DFT results

[RPBE on rescaled r2SCAN geometries] Cu [Fm-3m], Ta_Cu + B_i defect complex, 108-site cell, d_pair = 2.44 Å, 3 host neighbors in common, CN(B–Cu) = 6 (remark: not checked against measurements; the lone B has another site of nearly the same energy): binding energy Eb (positive values indicate an attractive interaction) = 0.400 eV